With optB88-vdW//rev-vdW-DF2, we obtain for Mo(PhEt)2 adsorbed on Mo(110) precovered with 4.6 H per nm² (1.75 nm² cell, PhEt: ethylbenzene) (remark: the same calculation in rev-vdW-DF2 missed its lab check on clean surfaces) an adsorption energy ΔE_ads (exothermic negative) of -1.87 eV and a shift in adsorption energy vs. the clean surface (positive if weaker) of 0.23 eV.
With HSE06-D3//r2SCAN+rVV10, we obtain for Mo(NMe2)4 adsorbed on β-Si3N4(0001) with 6.0 F and 6.0 NH per nm² (non-dissociative adsorption, θ = 0.67 nm⁻²) (remark: not checked against measurements) an adsorbate binding energy E_b (more negative = stronger binding) of -0.66 eV.
With ωB97M-V//r2SCAN+rVV10, we obtain for HCHO on trimethylsilylated α-cristobalite SiO2(101) (2.4 OSiMe3 and 2.4 OH per nm²) (non-dissociative adsorption, θ = 0.61 nm⁻²) (remark: not checked against measurements; distant slab atoms move, so it may depend on the cell's size; one of several forms of this termination; at best metastable, as a reacted form is lower in r2SCAN+rVV10) an adsorbate binding energy E_b (more negative = stronger binding) of -0.60 eV.
Calculations on octafluorocyclobutane adsorbed on a free monolayer of MoS2, with one top S in 16 missing (non-dissociative adsorption, θ = 0.72 nm⁻²) with RPBE-D3//r2SCAN+rVV10 (remark: not checked against measurements) yield an adsorbate binding energy E_b (more negative = stronger binding) of -0.27 eV.
With optB88-vdW//rev-vdW-DF2, we obtain for NO adsorbed on Si-terminated TaSi2(10-12) (remark: the same calculation in rev-vdW-DF2 missed its lab check; the surface itself rearranges) an adsorption energy ΔE_ads (exothermic negative) of -3.00 eV and a ΔE_form with NH3, H2O and H2 gases as the energy reference of 1.10 eV.
With r2SCAN+rVV10//rev-vdW-DF2, we obtain for HN(CH3)2 adsorbed on Mo/Si-terminated tetragonal MoSi2(110) (remark: the same calculation in rev-vdW-DF2 missed its lab check) an adsorption energy ΔE_ads (exothermic negative) of -1.43 eV and a ΔE_form with CH4, NH3 and H2 gases as the energy reference of 0.68 eV.
Calculations on HNEt2 adsorbed on bare α-Al2O3(0001) (non-dissociative adsorption, θ = 0.73 nm⁻²) with RPBE-D3//r2SCAN+rVV10 yield an adsorbate binding energy E_b (more negative = stronger binding) of -2.14 eV.
Calculations on O3 on Pt(111) with r2SCAN+rVV10//rev-vdW-DF2 (remark: the same calculation in rev-vdW-DF2 missed its lab check) yield an adsorption energy ΔE_ads (exothermic negative) of -2.28 eV and a formation energy (reference species: H2O(g), H2(g)) of 6.98 eV.